Computed values

Q: What does PBEsol on HSE06 geometries give for Si replacing Hf complexed with Zr replacing Hf in o-HfO2 in Pca2_1 (charge +1, spin 1/2, about C1 symmetry, nucleus: Zr with 7 O at 2.00 to 2.71 Å, part of the defect, 2.71 Å from the atom with the most spin) (remark: the electron may be partly the host's own)?
A: The quadrupolar coupling constant of ⁹¹Zr is -46.2 MHz and the spin-up minus spin-down electron count in the atom's Voronoi cell is -0.002 electrons.

Task: estimate the PBEsol on r²SCAN geometries result for one impact of a neutral 35 eV Ar atom on clean (100) surface of Si0.5Ge0.5 with a p(2×2) arrangement of buckled dimers (incident along the normal, on a line that passes 0.80 Å from Ge at the top and 1.81 Å from Ge 1.5 Å below the top, slab at 0 K, at the moment of the greatest force on the projectile) (remark: not checked against measurements; one trajectory, not a mean).
Answer: E_pot relative to the resting slab plus the isolated projectile 14.93 eV

Task: estimate the optB88-vdW on rev-vdW-DF2 geometries result for an ordered monolayer of the alkyne C10H18 (C-H* + R-C≡CH → C-CH=CHR*, R = octyl) on H-covered diamond(111) with one H per top C site (4.56 molecules per nm², 1 per cell) (remark: not checked against measurements).
Answer: SAM formation energy per molecule vs the unfunctionalized surface and gas-phase precursor (negative if exothermic) -2.10 eV

Q: What does PBE0-D3(BJ)//ωB97X-D3(BJ) give for Sn(CH3)4 + GeH4 → SnH(CH3)3 + GeH3CH3 (gas-phase ligand exchange) (remark: not checked against measurements)?
A: The enthalpy of activation at 298 K (singlet pathway, from separated reactants) is 267.5 kJ/mol.

Q: What does RPBE molecular dynamics give for one impact of a neutral 50 eV Ar atom on clean MgO(100) surface (incident along the normal, aimed at a point 0.1 Å from the highest atom, which is O, on a line that passes 0.09 Å from O at the top and 0.10 Å from Mg 2.1 Å below the top, slab at 0 K) (remark: not checked against measurements; one trajectory, not a mean)?
A: The E_kin(reflected Ar) is 7.20 eV and the energy ratio E1/E0 of the scattered Ar projectile is 14.4 %.

Q: What does HSE06 on r²SCAN geometries give for an H atom (neighbours In at 1.93 Å (which has 5 O), In at 2.05 Å (4 O); nearest O at 2.56 and 2.58 Å) at an O vacancy with one H 2.2 Å away (charge 0; as H on metal; the missing O was bonded to 2 In and 1 Ga; the metals nearest to the vacant site are Ga at 1.7 Å, In at 2.0 Å, In at 2.4 Å, Ga at 3.4 Å and Zn at 3.5 Å) in amorphous InGaZnO_x (In/Ga/Zn molar ratio 3/1/2) (remark: a learned potential made the glass; this form is never the stable one in HSE06)?
A: The s-orbital spin population in the atom's PAW sphere is 0.028 electrons.

Q: What does PBEsol give for perovskite SrZrO3 with K substituting for 2 Sr and 1 missing O per 8 formula units (lowest arrangement found, stress-free, space group Pm, pseudocubic axes a ≤ b ≤ c, single domain at 0 K and fixed strain) (remark: the same calculation in r2SCAN+rVV10 missed its lab check; the cell is polar, so this may be a frozen ferroelectric's response)?
A: The smallest principal static dielectric constant εs,min is 31.9, the median eigenvalue of the static permittivity tensor εs is 34.7 and the static dielectric constant εs (largest principal component) is 38.9.

Q: What does r²SCAN+rVV10 give for the etch step (*O)2SiF2 + H(g) → (*O)SiHF2 + *O• (H• breaking the Si-O back bond, from the Si side) on (0001) face of alpha-quartz SiO2 bearing 9.7 fluorine atoms per square nanometer (1.44 nm² cell)?
A: The ZPE correction to Ea (adsorbed state → TS) is 0.10 eV, the ΔE_ZPE of the transition state vs. separated reactants is 0.14 eV, the zero-point energy correction to the adsorption energy prior to reaction is 0.03 eV and the zero-point energy correction to the reaction energy relative to the separated reactants is 0.17 eV.